formula & space group & method & p type limit above valence band [eV] & n type limit below conduction band [eV] \\
\hline
Sr$_2$NF & Fd$\bar{3}$m, No. 227 & r2SCAN with HSE06 band edges & 0.90 & 0.58 \\